First-principles data

compound, space group, case, method, remark, result
"molecular O₂ trapped interstitially in an amorphous In/Ga/Zn oxide, In:Ga:Zn = 1:2:1", -, "cavity-adjacent site, triplet η¹-O₂ when q = 0, terminal O not metal-coordinated, bound O at r(Zn–O) = 2.32 Å, EC − EF = 0, relative to O₂(g)", HSE06, "a learned potential made the glass; not checked against measurements, and a related check on crystals missed; without dispersion; one site in one model", formation energy of the defect in the 0 charge state 1.66 eV; formation energy of the defect in the -1 charge state 0.64 eV; formation energy of the defect in the -2 charge state 0.12 eV
the gas-phase reaction Ni(C2H4)(CO)3 → Ni(CO)3 + C2H4, -, -, r2SCAN-D4//PBE0-D3(BJ), this method missed its lab check, bond dissociation energy at 298 K (as an enthalpy) 87.3 kJ mol⁻¹
Sb + La system (two neutral atoms in free space), -, "lowest state found, E(AB) − E(A) − E(B)", scalar-relativistic CCSD(T), not checked against measurements, interatomic potential at 1.8 Å 16.46 eV; interatomic potential at 2 Å 6.278 eV; interatomic potential at 2.2 Å 1.124 eV; interatomic potential at 2.4 Å -1.454 eV; interatomic potential at 2.6 Å -2.490 eV
non-crystalline In–Ga–Zn oxide with [In]:[Ga]:[Zn] = 1:1:4, -, "O atom (bonded to 3 In and 1 Zn at 2.15 to 2.39 Å), defect-free quenched configuration #4", r2SCAN with semicore states, such values missed their lab check; a learned potential made the glass, ¹⁷O quadrupole coupling constant (C_Q) 1.42 MHz
5-layer stack of WS2 in AbA BcB AbA BcB CbC stacking, -, "stacking sequence read from the bottom up, capital letters denote anions", rev-vdW-DF2, not checked against measurements, avg. ESP at layer 2 atoms minus avg. ESP at layer 1 atoms (bottom-up numbering) -51.4 mV; avg. ESP at layer 3 atoms minus avg. ESP at layer 2 atoms (bottom-up numbering) 60.0 mV; avg. ESP at layer 4 atoms minus avg. ESP at layer 3 atoms (bottom-up numbering) -60.9 mV; avg. ESP at layer 5 atoms minus avg. ESP at layer 4 atoms (bottom-up numbering) -8.9 mV
CO on the 0.25 ML hcp-O (2×2) precovered Ru(0001) surface, -, "adsorbed as the whole molecule, 0.99 per square nanometre", vdW-DF2, not checked against measurements, adsorption energy (negative if bound) -1.51 eV
"H-transfer step from adsorbed WO₂(C₂H₅)Cl to the W(110) surface, WO₂(C₂H₅)Cl* → WO₂(C₂H₄)Cl* + H*", -, -, r2SCAN+rVV10//rev-vdW-DF2, the same calculation in rev-vdW-DF2 missed its lab check, Ea from the adsorbed reactant 0.85 eV
F at the asymmetric 60° grain boundary (-9 3 4)/(-5 -1 20) in C11b MoSi2, -, "lowest arrangement found, 3.32 solute atoms per nm²", r2SCAN, the solute changed the boundary's structure; a lower structure may exist, nearest-neighbor F-Si distance (shortest) 1.63 angstrom; mean net atomic charge of the F solutes from Bader analysis -0.90 e; mean Voronoi volume of the fluorine solutes 12.7 Å³
amorphous SiO2 with 4.1 OH per nm², -, "C atom (in C12H33HfN4; bonded to 3 H and C; C-C 1.52 Å) of reacted Hf(NEtMe)4 (turned into C12H33HfN4 (with H from the slab, on O)), coverage 0.69 per nm²", r2SCAN ΔSCF on r2SCAN+rVV10 geometries, "its lab check passed, but had no case like this; one small patch, and a learned potential made the glass; the surface is metastable, as it has a lower form; other products may be lower", "C 1s core-level binding energy (CLBE, from the surface's pre-adsorption vacuum level, aligned to one measured peak) 290.13 eV"
otherwise H-saturated Ge(110) surface, -, "band of the Ge-H stretch of GeH bonded to three Ge (2 modes per cell) at the reacting site before the step H2S(g) → SH* + H* (at two bonded surface atoms (bare Ge and bare Ge)), cell area 1.4 nm²", PBEsol, not checked against measurements, surface-normal component of the infrared intensity per cell 29 km/mol
amorphous SiCN:H dielectric whose H atomic fraction is 39% (represented by Si₃₆N₂₂C₂₈H₅₄), -, "reaction Si-H + HCl → Si-Cl + H2 of one molecule with one Si-H bond, at one 1.5 Å bond picked for a low product, with the attacked Si bonded to 1 H, 1 N and 2 C, and the leaving H to 1 Si", PBE0-D3(BJ) on r2SCAN+rVV10 geometries, the same calculation in r2SCAN+rVV10 missed its lab check on reaction energies; the glass is a bond-switching model, "reaction energy (relative to the gas-phase molecule and pristine glass, by-product in the gas phase, negative if exothermic) -1.19 eV"
gas-phase addition reaction of WOCl₄ with SiH₄ giving W(SiH₃)(OH)Cl₄, -, -, PBE0-D3(BJ)//ωB97X-D3(BJ), not checked against measurements, activation enthalpy at 298 K relative to the separated reactants on the singlet surface 182.3 kJ mol⁻¹
non-crystalline HfO₂, -, "reaction Hf-O + HF → Hf-F + H-O of one molecule with one Hf-O bond, at a typical 2.01 Å bond making Hf–O–Hf angles of 104° and 137°, target Hf bonded to 5 O, leaving O to 3 Hf", PBE0-D3(BJ) on r2SCAN+rVV10 geometries, the same calculation in r2SCAN+rVV10 missed its lab check on reaction energies; a learned potential made the glass; other bonds change too; the search is unsure in glasses with a metal; the molecule splits at another bond first; the attacked bond doesn't fully break, energy of the product minus that of the free molecule plus the empty glass -0.08 eV
aluminum vacancy on the Al/Lu-terminated (100) surface of Cu3Au-type Al₃Lu, -, "without reconstruction, thermodynamically most stable termination", RPBE, not checked against measurements, effective formation energy with chemical potentials set by the stoichiometric bulk crystal at 300 °C 1.09 eV
"polar orthorhombic (Pca21) HfO2 with Y on 6.25% of the cation sites and compensating vacancies on 1.56% of the O sites, with the dopants filling adjacent cation planes in turn, normal to the polar phase's b axis", -, "stress-free, Hf30Y2O63 cell, lowest unconstrained path found for polarization reversal in 32 formula units", LDA, not checked against measurements, polarization reversal barrier 43.2 meV per formula unit
He + Te system (two neutral atoms in free space), -, "lowest state found, E(AB) − E(A) − E(B)", scalar-relativistic LDA, not checked against measurements, interatomic potential at 0.35 Å 622.6 eV; interatomic potential at 0.4 Å 443.3 eV; interatomic potential at 0.45 Å 325.6 eV; interatomic potential at 0.5 Å 245.8 eV; interatomic potential at 0.6 Å 147.6 eV; interatomic potential at 0.7 Å 91.05 eV
Pt, Fm-3m, "freestanding nanowire (growth direction [110], diameter 0.98 nm), 14 atoms per unit cell, T = 300 K, transport along the wire axis", PBEsol, not checked against measurements, "conductance in the ballistic limit 12.9 G₀; area-normalized ballistic conductance 1.32 ×10¹⁵ S/m²; specific ballistic conductance (G/A) divided by its bulk value 0.617; bulk-normalized conductivity (CRTA, same τ as bulk) 0.510"
amorphous InGaZnO4 (cooled at 270 K/ps), -, "Ga atom (bonded to 4 O; 3.86 Å from the defect) at interstitial H (charge -1; as H on metal; nearest metals In at 1.8 Å, In at 1.9 Å, In at 2.6 Å, Zn at 3.2 Å and In at 3.6 Å)", r2SCAN, "not checked against measurements; a learned potential made the glass; usually not the lowest form at this charge; without the cell's charged background, about 0.2 eV higher per unit of positive charge; with the core hole its sign may differ", "Ga 1s BE shift (initial state only) vs. mean Ga BE of the defect-free film 0.05 eV; Ga 1s binding energy shift in the initial-state approximation, relative to the same atom without the defect 0.09 eV"
bixbyite In2O3, Ia-3, "P on O's site, net spin 1 μB at charge +4 and 0 μB at charge +3", HISS, "it has rearranged away from the named sites; one charge is never the lowest (negative U); one vibration describes it poorly; from an extrapolated curve; such barriers missed their lab check, and real ones can be far lower", "ΔEb for electron capture, q = +4 (classical, from potential energy curves along the configuration coordinate) 0.30 eV"
HCl + SiH(SiH₃)₃ → SiHCl(SiH₃)₂ + SiH₄ (in water), -, "pure water as a continuum only, non-dissociated solutes at 1 mol/L", r2SCAN-D4/SMD//B3LYP-D4, checked against only a few measurements, Gibbs free energy of reaction at 25 °C -67.9 kJ mol⁻¹
WC, P-6m2, "interstitial H (Hᵢ) diffusion, highest saddle point on the [001] migration path, H adjacent to 1 C", r2SCAN, -, Bader charge on H 0.10 e; QTAIM atomic basin volume of H 1.9 Å³
monoclinic ZrO₂, P2₁/c, "Co dopant on a Zr site (Co_Zr), spin-polarized, total moment 5 μB at charge state +2 and 4 μB at charge state +1", HSE06, "the same atoms are lower as another defect; the spin is unsure; the host also self-traps holes; from an extrapolated curve; such barriers missed their lab check, and real ones can be far lower", Marcus barrier height for hole trapping at the defect with charge +1 0.10 eV
Cu(111) (clean surface), -, "reaction [C4H9O3P]H* + MoCl5 → [C4H9O3P]MoCl4* + HCl at a full inhibitor layer of butylphosphonic acid (bound by BuPO3H2 → PC4H10O3* + ½ H2; 5.4 per nm²), supercell area 1.48 nm², p_gas = 10 Pa", transition-state theory on r2SCAN+rVV10, "not checked against measurements; from a constrained structure, not a true saddle; the adsorbed precursor is ionized, so this holds only at about one per cell; the final products' energy is unknown; with estimated vibrations", "log10 of the site-normalised net rate (s⁻¹) at 250 °C, parallel reactions not considered -24.4; log10 of the site-normalised net rate (s⁻¹) at 400 °C, parallel reactions not considered -19.1; log10 of the site-normalised net rate (s⁻¹) at 550 °C, parallel reactions not considered -15.6"
reaction Ir(cod)* → Ir(cyclo[CCH2CH2CHCHCH2CH2CH])* + H* on Ir(111), -, "cod: 1,5-cyclooctadiene", optB88-vdW//rev-vdW-DF2, the same calculation in rev-vdW-DF2 missed its lab check, Ea from the adsorbed reactant 0.84 eV